Simulation summary

OFR2 predicts that Ag_In in hexagonal GdInO3 (site fraction 1/6) has a net spin moment of the cell of 42.01 μB and a largest spin moment on one atom of 6.645 μB.
HLE17 gives Si_P (site 2 of 2) in CsP2H3O6 (P-1, #2) (site fraction 1/4) a net spin moment of the cell of 0.999 μB and a largest spin moment on one atom of 0.126 μB.
EV93 predicts that Au_Ga (2-fold site) in FeGa3 (P42/mnm, #136) (x_Au = 8.33%) (remark: doubtful: the moment doesn't fit the electron count, so bands are partly filled on this k-mesh) has a net spin moment of the cell of 1.875 μB and a largest spin moment on one atom of 1.198 μB.
r2SCAN predicts that Mg_Na (11-fold site) in Na3CoO2 (P42/mnm, #136) (site fraction 1/24) has a net spin moment of the cell of 17 μB and a largest spin moment on one atom of 1.822 μB.
PBEsol gives Sb substituting for Te in a sheet of HfZrS2Te2 (12.5% Sb) (remark: doubtful) a net spin moment of the cell of 0.444 μB and a largest spin moment on one atom of 0.042 μB.
LDA gives Zr_La in K2AcLaS4 (P2/m, #10) (site fraction 1/4) (remark: doubtful: the moment doesn't fit the electron count, so bands are partly filled on this k-mesh) a net spin moment of the cell of 0.506 μB and a largest spin moment on one atom of 0.208 μB.
rVV10 predicts that Br substituting for I (site 2 of 4) in MoI3 (Pmmn) (1 in 24) has a net spin moment of the cell of 0.000 μB and a largest spin moment on one atom of 1.837 μB.
r2SCAN+D3(BJ)-ATM gives Sn_Nb in ilmenite-type LiNbO3 (site fraction 1/8) a net spin moment of the cell of 1 μB and a largest spin moment on one atom of 0.221 μB.
MS0 gives Va_Mn× in CaMg2MnSe4 (Fmmm, #69) (32-atom supercell) a net spin moment of the cell of 3 μB and a largest spin moment on one atom of 4.442 μB.
PBEsol predicts that Rh_Zn in zinc-blende ZnTe (site fraction 1/16) (remark: doubtful: the moment doesn't fit the electron count, so bands are partly filled on this k-mesh) has a net spin moment of the cell of 0.750 μB and a largest spin moment on one atom of 0.384 μB.
MGGAC gives Ru substituting for Sn in ilmenite CdSnO3 (R-3) (1 in 8) a net spin moment of the cell of 2 μB and a largest spin moment on one atom of 1.639 μB.
PBEsol+U predicts that Co_Be in zinc-blende BeTe (site fraction 1/16) has a net spin moment of the cell of 2.998 μB and a largest spin moment on one atom of 2.528 μB.
HSE06 predicts that Ag_Ni (site 1 of 2) in trilayer nickelate La4Ni3O8 (site fraction 1/6) has a net spin moment of the cell of 3 μB and a largest spin moment on one atom of 0.878 μB.
r2SCAN predicts that V substituting for Si in La2SiO5 (P21/c) (1 in 4) has a net spin moment of the cell of 1 μB and a largest spin moment on one atom of 0.719 μB.
LDA predicts that Si_N (next to 4 In) in ordered In0.8Ga0.2N (I-4, #82) (site fraction 1/15) has a net spin moment of the cell of 0.998 μB and a largest spin moment on one atom of 0.372 μB.
BEEF-vdW gives Ti substituting for Sb in a sheet of SbBO3 (1 in 6) a net spin moment of the cell of 1 μB and a largest spin moment on one atom of 0.801 μB.